First-principles data

At the r²SCAN level, an H atom (neighbours Zn at 1.63 Å (which has 3 O), Zn at 1.74 Å (3 O); nearest O at 2.91 and 2.92 Å; H at 2.21 Å) at an O vacancy holding two H (charge +1; as two H on metals; the missing O was bonded to 1 Ga and 3 Zn; nearest metals Zn at 1.8 Å, Zn at 1.9 Å, Zn at 2.6 Å, Ga at 3.1 Å and In at 3.4 Å) in amorphous InGaZnO4 (remark: a learned potential made the glass; the structure isn't a minimum in HSE06; this form is never the stable one in HSE06) shows a net s spin on the atom (in its PAW sphere) of 0.027 electrons.
At the r²SCAN level, an O atom (neighbours Zn at 1.97 Å (which has 4 O), Zn at 2.02 Å (4 O), Zn at 2.03 Å (4 O), In at 2.10 Å (4 O); 3.08 Å from the defect) at an O vacancy (charge +1; the missing O was bonded to 1 In and 3 Zn; nearest metals Zn at 1.7 Å, In at 1.8 Å, Zn at 2.2 Å, Zn at 2.7 Å and In at 3.2 Å) in amorphous InZnO_x (In/Zn = 1/2) (remark: a learned potential made the glass; it may ionize in a larger cell; this form is never the stable one in HSE06) shows a net s spin on the atom (in its PAW sphere) of 0.007 electrons and a net p spin on the atom (in its PAW sphere) of 0.073 electrons.
At the HSE06 on r2SCAN geometries level, an In atom (neighbours O at 2.05, 2.16, 2.16, 2.18 and 2.39 Å; nearest metal Zn at 3.05 Å; 2.12 Å from the defect) at an O vacancy (charge +1; the missing O was bonded to 2 In and 1 Ga; nearest metals In at 1.7 Å, In at 2.1 Å, Ga at 2.1 Å, Ga at 3.2 Å and Zn at 3.4 Å) in a-In–Ga–Zn–O with cation ratio In:Ga:Zn = 2:1:2 (remark: a learned potential made the glass; it may ionize in a larger cell; this form is never the stable one in HSE06) shows a net s spin on the atom (in its PAW sphere) of 0.030 electrons, a net p spin on the atom (in its PAW sphere) of 0.029 electrons and a net d spin on the atom (in its PAW sphere) of 0.012 electrons.
According to r²SCAN, an In atom (neighbours O at 2.02, 2.05, 2.06 and 2.13 Å; nearest metal Ga at 3.24 Å; 2.78 Å from the defect) at an O vacancy (charge +1; the missing O was bonded to 2 In and 2 Ga; nearest metals Ga at 1.9 Å, In at 2.3 Å, Ga at 2.5 Å, In at 2.8 Å and In at 3.6 Å) in a-In–Ga–Zn–O with cation ratio In:Ga:Zn = 2:3:1 (remark: a learned potential made the glass; it may ionize in a larger cell; this form is never the stable one in HSE06) has a net s spin on the atom (in its PAW sphere) of 0.003 electrons, a net p spin on the atom (in its PAW sphere) of 0.001 electrons and a net d spin on the atom (in its PAW sphere) of 0.001 electrons.
According to r²SCAN, a Ga atom (neighbours O at 1.85, 1.89 and 1.91 Å; nearest metal Ga at 3.04 Å; 1.89 Å from the defect) with the most spin in its sphere at an O vacancy (charge +1; the missing O was bonded to 2 Ga and 1 Zn; nearest metals Ga at 1.9 Å, Ga at 2.0 Å, Zn at 2.5 Å, Ga at 3.0 Å and Ga at 3.2 Å) in amorphous GaZnO_x (Ga/Zn = 5/1) (remark: a learned potential made the glass; this form is never the stable one in HSE06) has a net s spin on the atom (in its PAW sphere) of 0.100 electrons, a net p spin on the atom (in its PAW sphere) of 0.085 electrons and a net d spin on the atom (in its PAW sphere) of 0.015 electrons.
At the LAK on r2SCAN geometries level, an O atom (neighbours Ga at 1.84 Å (which has 4 O), Zn at 1.93 Å (4 O), In at 2.10 Å (3 O); 3.16 Å from the defect) at an O vacancy holding two H (charge +1; as one H on metal and a hydroxyl; the missing O was bonded to 2 In and 1 Ga; nearest metals Ga at 1.9 Å, In at 2.4 Å, In at 2.5 Å, Zn at 3.2 Å and Zn at 3.7 Å) in a-In–Ga–Zn–O with cation ratio In:Ga:Zn = 5:1:6 (remark: a learned potential made the glass; this form is never the stable one in HSE06) shows a net s spin on the atom (in its PAW sphere) of 0.008 electrons and a net p spin on the atom (in its PAW sphere) of 0.051 electrons.
According to r²SCAN, an In atom (neighbours O at 2.03, 2.08, 2.09, 2.20 and 2.30 Å; nearest metal Ga at 3.22 Å; 5.12 Å from the defect) at an O vacancy (charge +1; the missing O was bonded to 3 Ga; nearest metals Ga at 1.8 Å, Ga at 2.0 Å, Ga at 2.5 Å, In at 3.4 Å and Ga at 3.9 Å) in amorphous In-Ga oxide (In:Ga = 1:1) (remark: a learned potential made the glass; it may ionize in a larger cell; this form is never the stable one in HSE06) has a net s spin on the atom (in its PAW sphere) of 0.009 electrons, a net p spin on the atom (in its PAW sphere) of 0.003 electrons and a net d spin on the atom (in its PAW sphere) of 0.001 electrons.
At the r²SCAN level, an In atom (neighbours O at 2.05, 2.13 and 2.18 Å; nearest metal Zn at 2.91 Å; 1.82 Å from the defect) with the most spin in its sphere at an O vacancy (charge +1; the missing O was bonded to 1 In, 2 Ga and 1 Zn; nearest metals In at 1.8 Å, Ga at 2.1 Å, Zn at 2.1 Å, Ga at 2.2 Å and In at 3.8 Å) in a-In–Ga–Zn–O with cation ratio In:Ga:Zn = 3:1:2 (remark: a learned potential made the glass; it may ionize in a larger cell; this form is never the stable one in HSE06) shows a net s spin on the atom (in its PAW sphere) of 0.164 electrons, a net p spin on the atom (in its PAW sphere) of 0.084 electrons and a net d spin on the atom (in its PAW sphere) of -0.006 electrons.
According to r²SCAN, a Zn atom (neighbours O at 1.92, 1.92 and 2.00 Å; nearest metal Ga at 2.62 Å; 4.79 Å from the defect) at an O vacancy holding one H (charge 0; as H on metal; the missing O was bonded to 2 Ga and 1 Zn; nearest metals Zn at 1.8 Å, Ga at 1.8 Å, Ga at 2.4 Å, Ga at 3.0 Å and Ga at 3.3 Å) in amorphous GaZnO_x (Ga/Zn = 2/1) (remark: a learned potential made the glass; this form is never the stable one in HSE06) has a net s spin on the atom (in its PAW sphere) of 0.028 electrons, a net p spin on the atom (in its PAW sphere) of 0.039 electrons and a net d spin on the atom (in its PAW sphere) of 0.024 electrons.
At the HSE06 on r2SCAN geometries level, an O atom (neighbours Zn at 1.89 Å (which has 4 O), Ga at 1.93 Å (3 O), Zn at 2.10 Å (4 O), Zn at 2.11 Å (5 O); 3.66 Å from the defect) at an O vacancy holding one H (charge 0; as H on metal; the missing O was bonded to 2 Ga and 1 Zn; nearest metals Ga at 1.8 Å, Zn at 2.0 Å, Ga at 2.4 Å, Zn at 2.5 Å and Zn at 3.1 Å) in amorphous In-Ga-Zn oxide (In:Ga:Zn = 1:3:6) (remark: a learned potential made the glass; it may ionize in a larger cell; this form is never the stable one in HSE06) shows a net s spin on the atom (in its PAW sphere) of 0.006 electrons and a net p spin on the atom (in its PAW sphere) of 0.060 electrons.
According to r²SCAN, an O atom (neighbours Ga at 1.86 Å (which has 3 O), Ga at 1.87 Å (4 O), Ga at 1.88 Å (4 O); 3.07 Å from the defect) at an O vacancy (charge +1; the missing O was bonded to 2 Ga and 1 Zn; nearest metals Ga at 1.6 Å, Zn at 1.9 Å, Ga at 2.5 Å, Ga at 3.0 Å and In at 3.5 Å) in a-In–Ga–Zn–O with cation ratio In:Ga:Zn = 1:3:2 (remark: a learned potential made the glass; it may ionize in a larger cell; this form is never the stable one in HSE06) has a net s spin on the atom (in its PAW sphere) of 0.008 electrons and a net p spin on the atom (in its PAW sphere) of 0.037 electrons.
According to r²SCAN, a Ga atom (neighbours O at 1.81, 1.83 and 1.89 Å; nearest metal Zn at 2.72 Å; 2.3 Å from the defect) with the most spin in its sphere at an O vacancy (charge +1; the missing O was bonded to 1 In, 1 Ga and 2 Zn; nearest metals Zn at 2.2 Å, Ga at 2.3 Å, In at 2.5 Å, Zn at 2.7 Å and Zn at 2.9 Å) in a-In–Ga–Zn–O with cation ratio In:Ga:Zn = 1:1:2 (remark: a learned potential made the glass; this form is never the stable one in HSE06) has a net s spin on the atom (in its PAW sphere) of 0.083 electrons, a net p spin on the atom (in its PAW sphere) of 0.095 electrons and a net d spin on the atom (in its PAW sphere) of 0.010 electrons.
At the LAK on r2SCAN geometries level, an O atom (neighbours In at 2.12 Å (which has 4 O), In at 2.21 Å (6 O), In at 2.26 Å (5 O), In at 2.27 Å (6 O); 2.7 Å from the defect) at an O vacancy holding one H (charge 0; as H on metal; the missing O was bonded to 3 In; nearest metals In at 2.0 Å, In at 2.1 Å, In at 2.1 Å, Ga at 3.5 Å and In at 3.8 Å) in a-In–Ga–Zn–O with cation ratio In:Ga:Zn = 3:1:1 (remark: a learned potential made the glass; it may ionize in a larger cell; this form is never the stable one in HSE06) shows a net s spin on the atom (in its PAW sphere) of 0.007 electrons and a net p spin on the atom (in its PAW sphere) of 0.055 electrons.
According to r²SCAN, a Zn atom (neighbours O at 1.91, 1.96, 1.99 and 2.03 Å; nearest metal Zn at 2.94 Å; 4.34 Å from the defect) at an O vacancy (charge +1; the missing O was bonded to 1 Ga and 3 Zn; nearest metals Ga at 2.0 Å, Zn at 2.2 Å, Zn at 2.3 Å, Zn at 2.7 Å and Zn at 3.3 Å) in amorphous GaZnO_x (Ga/Zn = 1/2) (remark: a learned potential made the glass; this form is never the stable one in HSE06) has a net s spin on the atom (in its PAW sphere) of 0.003 electrons, a net p spin on the atom (in its PAW sphere) of 0.002 electrons and a net d spin on the atom (in its PAW sphere) of 0.002 electrons.
According to LAK on r2SCAN geometries, a Zn atom (neighbours O at 2.01, 2.02, 2.04, 2.10 and 2.21 Å; nearest metal Zn at 2.89 Å; 2.58 Å from the defect) at interstitial H (charge 0; as H on metal; nearest metals Zn at 1.7 Å, Zn at 2.2 Å, Zn at 2.6 Å, In at 2.6 Å and Zn at 2.6 Å) in amorphous InZnO_x (In/Zn = 1/5) (remark: a learned potential made the glass; this form is never the stable one in HSE06) has a net s spin on the atom (in its PAW sphere) of -0.002 electrons, a net p spin on the atom (in its PAW sphere) of -0.002 electrons and a net d spin on the atom (in its PAW sphere) of 0.000 electrons.
At the HSE06 on r2SCAN geometries level, a Ga atom (neighbours O at 1.88, 1.89, 1.90, 1.95 and 2.01 Å; nearest metal Ga at 2.83 Å; 4.64 Å from the defect) at interstitial H (charge 0; as a hydroxyl; nearest metals Ga at 2.1 Å, Ga at 2.4 Å, In at 2.7 Å, Ga at 2.7 Å and Ga at 3.3 Å) in amorphous InGaO_x (In/Ga = 1/5) (remark: a learned potential made the glass; this form is never the stable one in HSE06) shows a net s spin on the atom (in its PAW sphere) of 0.005 electrons, a net p spin on the atom (in its PAW sphere) of 0.004 electrons and a net d spin on the atom (in its PAW sphere) of 0.002 electrons.